A sheet of TiPI (space group P3m1) (1 layer) was studied in DFT (PBE), where its calculated band-gap energy equals 0.9 eV.